DFT results

[DFT (r2SCAN)] (10-11) Cr6ScGe6 surface (P6/mmm), d_slab = 11.5 Å (remark: doubtful: the cells may be in different spin or electronic states, so their differences needn't come from the stated change): density of states within about 0.2 eV of the Fermi level = 0.722 states/eV per atom
[HSE03] (001) Mo5Nb6Ge surface (Immm), d_slab = 20.3 Å: density of states within about 0.2 eV of the Fermi level = 0.587 states/eV per atom
[PBEsol+D3(BJ)] Al2Ga4Ca3 (C2/m): density of states within about 0.2 eV of the Fermi level = 0.392 states/eV per atom
[DFT (r2SCAN)] (100) Cu2AgMg surface (I-4m2), d_slab = 5.8 Å: density of states within about 0.2 eV of the Fermi level = 0.343 states/eV per atom
[BEEF-vdW] Sn2RhLa (Cmcm): density of states within about 0.2 eV of the Fermi level = 0.513 states/eV per atom
[optB86b-vdW] NbTaSc2Ge2, film, in (001) orientation,, ~15 Å thick: density of states within about 0.2 eV of the Fermi level = 0.876 states/eV per atom
[HISS] IrCo (P-6m2), (11-20) surface, 4.0 Å film: density of states within about 0.2 eV of the Fermi level = 0.156 states/eV per atom, spin polarisation near the Fermi level = 0.86 %, largest spin moment on one atom = 2.480 μB
[r²SCAN+SOC] (100) RuLaGe surface (P4/nmm), d_slab = 4.3 Å: density of states within about 0.2 eV of the Fermi level = 0.976 states/eV per atom